Calculations on a (100) slab of Al3AsP2 (I-4m2) (slab thickness = 7.9 Å) with PBE yield an electron affinity (EA) of 4.30 eV.